Computed values

- CuMg6Zn [I4/mmm]: PET-MAD-S 1.6 (machine-learned potential) shear modulus (VRH average) 22.50 GPa, Young's modulus (Voigt–Reuss–Hill average) 57.72 GPa, C11 83.98 GPa, C12 15.76 GPa, C13 39.70 GPa, C33 46.07 GPa
- InBi, (010) film, about 8 Å thick (on the ordered crystal's own axes): DFT-PBEsol (remark: doubtful) work function 4.30 eV
- AsCoSc2 [Amm2], P substitutional on As (PAs), sublattice concentration 1/6: r²SCAN+rVV10 density of states within about 0.4 eV of the Fermi energy 0.672 states/eV per atom
- Sc2HfRu3 [P4/mmm], (101) surface, 6.0 Å film: HSE12 computed band gap 0.00 eV
- Cd3S2Se2Zn(010) surface [Amm2], 10.5 Å thick layer: DFT (LDA) (remark: doubtful: it includes the strain energy of another functional's geometry) surface formation energy 0.53 J m-2
- Ag2GeHgS2Se2(110) surface [Fmm2], 14.4 Å thick layer: hybrid DFT (HSE06) nearest-neighbor distance averaged over all atoms 2.368 Å, height difference between the highest and lowest nuclei in the film 15.19 Å, minimum interatomic distance 2.169 Å
- Ge3Sb2Se2Te4 [Cm]: SG4 computed HOMO-LUMO gap 0.000 eV
- B4C2SSe [I-4]: DD-r²SCANH computed band gap 2.00 eV
- CNTi3Zn [P-3m1], neutral antisite Zn on the Ti sublattice (ZnTi) (next to 3 N), simulation box of 48 atoms: DFT (LDA) density of states within about 0.4 eV of the Fermi energy 0.494 states/eV per atom
- In2Pd(010) surface [Fddd], 4.9 Å thick layer: WC density of states within about 0.2 eV of the Fermi energy 0.596 states/eV per atom
- Ge4S4SnTe(11-20) surface [R3m], 7.8 Å thick layer: DFT-PBEsol E_vac − E_CBM 4.04 eV
- AlIn6P5Sb2 [R3m], neutral Sb vacancy (VSb) (next to 1 Al and 3 In), simulation box of 42 atoms: r²SCAN+D3(BJ) (remark: doubtful: the moment doesn't fit the electron count, so bands are partly filled on this k-mesh) total spin magnetic moment of the cell 0.871 μ_B, maximum site-projected spin moment 0.102 μ_B
- MnMo2Nb8Re [C2/m]: DFT (r2SCAN) ρ 9.771 g/cm³, nearest-neighbor distance averaged over all atoms 2.735 Å, a-axis lattice constant 9.041 Å, cell parameter along the b axis 9.040 Å, lattice parameter c 5.387 Å, lattice angle β of the conventional cell 114.8 °
- Ga2MgN4Sn [Pm], neutral Mg vacancy (VMg), relative to the pure elements, supercell of 32 atoms: DFT (r2SCAN) E_form 6.73 eV
- CaPtGe [P31m]: HSE12s density of states within about 0.4 eV of the Fermi energy 0.336 states/eV per atom
- Cd8Se5Te3 [Pm]: hybrid DFT (HSE06) computed widest band gap in the vicinity of the Fermi level 1.144 eV, computed HOMO-LUMO gap 1.144 eV